Simulation summary

## Br<sub>6</sub>CsMoTl (P-31c, no. 163)
r²SCAN+U+rVV10 results
mean Cs Bader volume: 39.7 Å3
mean Tl Bader volume: 25.4 Å3
mean Mo Bader volume: 15.1 Å3
mean Br Bader volume: 39.3 Å3

## SrVSi2O6 (C2/c)
r²SCAN+U results
average electron effective mass: 0.45 m_e

## Cu2CrSe4 (P-42m)
r²SCAN+rVV10 results
average electron effective mass: 2.40 m_e

## Cl<sub>2</sub>FInMn (P4/mmm, no. 123)
r²SCAN+U results
energy above the convex hull: 29 meV/atom
density ρ: 3.95 g cm⁻³